Computed values

Formula, Method, Remark, "Energy change for attachment to the step from the lower terrace, relative to the terrace site [eV]"
a single Hf adatom at an A step (with a square microfacet) of Rh(111), r2SCAN+rVV10, the slab's magnetism may be an artefact, -1.181